First-principles data

Formula & Symmetry & Method & Result \\
\hline
Au₄ZnGa & #36 & r2SCAN & ħω_p (intraband, unscreened) 5.55 eV; minimum Drude plasma frequency over polarization directions 5.20 eV; localised surface plasmon Q factor (−ε1/ε2) for 633 nm light 0.96; absorptance averaged over the solar spectrum in the opaque limit 25 %; visible transmittance T_vis at a film thickness of 10 nm 22 %; spectral extent of optical hyperbolicity 0.00 eV \\
La₄RuCu & #15 & r2SCAN & ħω_p (intraband, unscreened) 2.37 eV; minimum Drude plasma frequency over polarization directions 2.21 eV; energy of the lowest-lying plasmon 10.28 eV; localised surface plasmon Q factor (−ε1/ε2) for 633 nm light 0.28; absorptance averaged over the solar spectrum in the opaque limit 37 %; visible transmittance T_vis at a film thickness of 10 nm 23 % \\
TaRu6In5 & Cmmm & r2SCAN & ħω_p (intraband, unscreened) 4.28 eV; minimum Drude plasma frequency over polarization directions 3.85 eV; energy of the lowest-lying plasmon 16.88 eV; absorptance averaged over the solar spectrum in the opaque limit 48 %; visible transmittance T_vis at a film thickness of 10 nm 24 %; spectral extent of optical hyperbolicity 0.00 eV \\
La₂IrAgZn₄ & #38 & r2SCAN & ħω_p (intraband, unscreened) 3.35 eV; minimum Drude plasma frequency over polarization directions 2.70 eV; energy of the lowest-lying plasmon 12.63 eV; localised surface plasmon Q factor (−ε1/ε2) for 633 nm light 0.19; absorptance averaged over the solar spectrum in the opaque limit 40 %; visible transmittance T_vis at a film thickness of 10 nm 24 % \\
FeCoPt & #194 & r2SCAN & ħω_p (intraband, unscreened) 5.17 eV; minimum Drude plasma frequency over polarization directions 4.58 eV; energy of the lowest-lying plasmon 13.97 eV; interband threshold energy Eib 0.44 eV; absorptance averaged over the solar spectrum in the opaque limit 38 %; visible transmittance T_vis at a film thickness of 10 nm 12 % \\
SrCaRh2Ge2 & P4mm & r2SCAN & ħω_p (intraband, unscreened) 3.51 eV; minimum Drude plasma frequency over polarization directions 3.42 eV; energy of the lowest-lying plasmon 13.59 eV; absorptance averaged over the solar spectrum in the opaque limit 51 %; visible transmittance T_vis at a film thickness of 10 nm 33 %; spectral extent of optical hyperbolicity 0.00 eV \\
La₂Pd₆Sn & #164 & r2SCAN & ħω_p (intraband, unscreened) 3.52 eV; minimum Drude plasma frequency over polarization directions 2.93 eV; energy of the lowest-lying plasmon 10.36 eV; absorptance averaged over the solar spectrum in the opaque limit 45 %; visible transmittance T_vis at a film thickness of 10 nm 25 %; spectral extent of optical hyperbolicity 0.00 eV \\
TaAgAl₂ & #123 & r2SCAN & ħω_p (intraband, unscreened) 4.85 eV; minimum Drude plasma frequency over polarization directions 4.65 eV; energy of the lowest-lying plasmon 17.57 eV; absorptance averaged over the solar spectrum in the opaque limit 49 %; visible transmittance T_vis at a film thickness of 10 nm 28 %; spectral extent of optical hyperbolicity 0.00 eV \\
Ac₃GeSe₂ & #71 & r²SCAN+rVV10 & ħω_p (intraband, unscreened) 3.47 eV; minimum Drude plasma frequency over polarization directions 3.35 eV; energy of the lowest-lying plasmon 11.91 eV; absorptance averaged over the solar spectrum in the opaque limit 67 %; visible transmittance T_vis at a film thickness of 10 nm 58 %; spectral extent of optical hyperbolicity 0.00 eV \\
Ag₄As & #87 & r2SCAN & ħω_p (intraband, unscreened) 4.88 eV; minimum Drude plasma frequency over polarization directions 4.21 eV; localised surface plasmon Q factor (−ε1/ε2) for 633 nm light 0.27; absorptance averaged over the solar spectrum in the opaque limit 38 %; visible transmittance T_vis at a film thickness of 10 nm 23 %; spectral extent of optical hyperbolicity 0.00 eV \\
HfTi₈ & #139 & r2SCAN & ħω_p (intraband, unscreened) 4.55 eV; energy of the lowest-lying plasmon 17.22 eV; localised surface plasmon Q factor (−ε1/ε2) for 633 nm light 0.11; absorptance averaged over the solar spectrum in the opaque limit 40 %; visible transmittance T_vis at a film thickness of 10 nm 27 %; spectral extent of optical hyperbolicity 0.00 eV \\
CaIn₄ & #12 & r2SCAN & ħω_p (intraband, unscreened) 3.48 eV; minimum Drude plasma frequency over polarization directions 2.88 eV; energy of the lowest-lying plasmon 11.32 eV; localised surface plasmon Q factor (−ε1/ε2) for 633 nm light 0.21; absorptance averaged over the solar spectrum in the opaque limit 34 %; visible transmittance T_vis at a film thickness of 10 nm 13 % \\
BaRu₄P₁₂ & #204 & r2SCAN & ħω_p (intraband, unscreened) 1.74 eV; absorptance averaged over the solar spectrum in the opaque limit 61 %; visible transmittance T_vis at a film thickness of 10 nm 43 %; mean interband ε″ (800–2500 nm) 15 \\
Y2NiZnC & P4/mmm & r2SCAN & ħω_p (intraband, unscreened) 4.05 eV; minimum Drude plasma frequency over polarization directions 3.83 eV; energy of the lowest-lying plasmon 14.02 eV; absorptance averaged over the solar spectrum in the opaque limit 44 %; visible transmittance T_vis at a film thickness of 10 nm 30 %; spectral extent of optical hyperbolicity 0.00 eV \\
La3Rh8Pt & R-3m & r2SCAN & ħω_p (intraband, unscreened) 3.62 eV; minimum Drude plasma frequency over polarization directions 3.03 eV; energy of the lowest-lying plasmon 10.51 eV; localised surface plasmon Q factor (−ε1/ε2) for 633 nm light 0.38; absorptance averaged over the solar spectrum in the opaque limit 35 %; visible transmittance T_vis at a film thickness of 10 nm 18 % \\
Ti₂Mn₃Al & #194 & r2SCAN & ħω_p (intraband, unscreened) 1.83 eV; energy of the lowest-lying plasmon 17.61 eV; localised surface plasmon Q factor (−ε1/ε2) for 633 nm light 0.04; absorptance averaged over the solar spectrum in the opaque limit 42 %; visible transmittance T_vis at a film thickness of 10 nm 20 %; mean interband ε″ (800–2500 nm) 42 \\
YAu₆Si₂ & #123 & r2SCAN & ħω_p (intraband, unscreened) 5.27 eV; minimum Drude plasma frequency over polarization directions 5.15 eV; energy of the lowest-lying plasmon 12.29 eV; localised surface plasmon Q factor (−ε1/ε2) for 633 nm light 0.46; absorptance averaged over the solar spectrum in the opaque limit 36 %; visible transmittance T_vis at a film thickness of 10 nm 31 % \\
La6Rh2IrTe3 & C2/m & r²SCAN+rVV10 & ħω_p (intraband, unscreened) 3.40 eV; minimum Drude plasma frequency over polarization directions 3.25 eV; energy of the lowest-lying plasmon 11.17 eV; absorptance averaged over the solar spectrum in the opaque limit 60 %; visible transmittance T_vis at a film thickness of 10 nm 34 %; spectral extent of optical hyperbolicity 0.00 eV \\
MgCuSn2P4 & I-4 & r2SCAN & ħω_p (intraband, unscreened) 3.09 eV; minimum Drude plasma frequency over polarization directions 2.97 eV; energy of the lowest-lying plasmon 16.00 eV; absorptance averaged over the solar spectrum in the opaque limit 66 %; visible transmittance T_vis at a film thickness of 10 nm 50 %; spectral extent of optical hyperbolicity 0.00 eV \\
LaAcTh₂As₄ & #10 & r²SCAN+rVV10 & ħω_p (intraband, unscreened) 4.18 eV; minimum Drude plasma frequency over polarization directions 4.10 eV; energy of the lowest-lying plasmon 1.30 eV; width of the transparency window above the plasmon 0.34 eV; absorptance averaged over the solar spectrum in the opaque limit 60 %; visible transmittance T_vis at a film thickness of 10 nm 52 % \\
YTi₂Rh₃ & #123 & r2SCAN & ħω_p (intraband, unscreened) 3.13 eV; minimum Drude plasma frequency over polarization directions 1.81 eV; energy of the lowest-lying plasmon 10.83 eV; absorptance averaged over the solar spectrum in the opaque limit 44 %; visible transmittance T_vis at a film thickness of 10 nm 25 %; spectral extent of optical hyperbolicity 0.00 eV \\
LaRh2B2 & Fddd & r2SCAN & ħω_p (intraband, unscreened) 3.52 eV; minimum Drude plasma frequency over polarization directions 3.03 eV; energy of the lowest-lying plasmon 12.28 eV; absorptance averaged over the solar spectrum in the opaque limit 51 %; visible transmittance T_vis at a film thickness of 10 nm 27 %; spectral extent of optical hyperbolicity 0.00 eV \\
SrRhPtGa₂ & #119 & r2SCAN & ħω_p (intraband, unscreened) 4.36 eV; minimum Drude plasma frequency over polarization directions 3.77 eV; energy of the lowest-lying plasmon 13.54 eV; localised surface plasmon Q factor (−ε1/ε2) for 633 nm light 0.16; absorptance averaged over the solar spectrum in the opaque limit 41 %; visible transmittance T_vis at a film thickness of 10 nm 27 % \\
CsMn(CN)₃ & #225 & r2SCAN & ħω_p (intraband, unscreened) 1.79 eV; energy of the lowest-lying plasmon 1.08 eV; interband threshold energy Eib 3.67 eV; width of the transparency window above the plasmon 2.59 eV; absorptance averaged over the solar spectrum in the opaque limit 82 %; visible transmittance T_vis at a film thickness of 10 nm 97 % \\
SrZnP & Pnma & r2SCAN & ħω_p (intraband, unscreened) 2.28 eV; minimum Drude plasma frequency over polarization directions 1.26 eV; energy of the lowest-lying plasmon 13.00 eV; absorptance averaged over the solar spectrum in the opaque limit 68 %; visible transmittance T_vis at a film thickness of 10 nm 58 %; spectral extent of optical hyperbolicity 0.00 eV \\
Y₃PtAu₂ & #123 & r2SCAN & ħω_p (intraband, unscreened) 5.53 eV; minimum Drude plasma frequency over polarization directions 5.13 eV; energy of the lowest-lying plasmon 12.02 eV; localised surface plasmon Q factor (−ε1/ε2) for 633 nm light 0.88; absorptance averaged over the solar spectrum in the opaque limit 37 %; visible transmittance T_vis at a film thickness of 10 nm 57 % \\
hcp thulium & #194 & r2SCAN & ħω_p (intraband, unscreened) 3.44 eV; minimum Drude plasma frequency over polarization directions 3.21 eV; energy of the lowest-lying plasmon 7.44 eV; absorptance averaged over the solar spectrum in the opaque limit 47 %; visible transmittance T_vis at a film thickness of 10 nm 24 %; spectral extent of optical hyperbolicity 0.00 eV \\
Ce₂Mo₂C₃ & #12 & r2SCAN & ħω_p (intraband, unscreened) 2.26 eV; minimum Drude plasma frequency over polarization directions 1.80 eV; energy of the lowest-lying plasmon 16.72 eV; absorptance averaged over the solar spectrum in the opaque limit 47 %; visible transmittance T_vis at a film thickness of 10 nm 26 %; spectral extent of optical hyperbolicity 0.00 eV \\
Y₃C₂Bi & #194 & r2SCAN & ħω_p (intraband, unscreened) 4.05 eV; minimum Drude plasma frequency over polarization directions 0.72 eV; energy of the lowest-lying plasmon 13.70 eV; absorptance averaged over the solar spectrum in the opaque limit 54 %; visible transmittance T_vis at a film thickness of 10 nm 36 %; spectral extent of optical hyperbolicity 0.37 eV \\
TbAgPb & P63mc & r2SCAN & ħω_p (intraband, unscreened) 1.87 eV; minimum Drude plasma frequency over polarization directions 1.32 eV; energy of the lowest-lying plasmon 12.70 eV; absorptance averaged over the solar spectrum in the opaque limit 48 %; visible transmittance T_vis at a film thickness of 10 nm 18 %; spectral extent of optical hyperbolicity 0.00 eV \\
La4Mg & I4/m & r2SCAN & ħω_p (intraband, unscreened) 3.46 eV; minimum Drude plasma frequency over polarization directions 3.30 eV; energy of the lowest-lying plasmon 9.98 eV; localised surface plasmon Q factor (−ε1/ε2) for 633 nm light 0.88; absorptance averaged over the solar spectrum in the opaque limit 27 %; visible transmittance T_vis at a film thickness of 10 nm 22 % \\
Sr₂Rh₃PtBi₄ & #115 & r²SCAN+rVV10 & ħω_p (intraband, unscreened) 4.04 eV; minimum Drude plasma frequency over polarization directions 2.36 eV; energy of the lowest-lying plasmon 13.60 eV; localised surface plasmon Q factor (−ε1/ε2) for 633 nm light 0.24; absorptance averaged over the solar spectrum in the opaque limit 43 %; visible transmittance T_vis at a film thickness of 10 nm 42 % \\